Calculated properties

At the RPBE level, Ta at the Σ5 (001) twist grain boundary in fcc Cu (one solute per 0.64 nm² of boundary area) (remark: only its sign in r2SCAN was checked against measurements) shows a change in ideal work of separation per segregant atom, Rice-Wang thermodynamic model, segregant remaining at its as-fractured site (negative if embrittling) of 1.33 eV.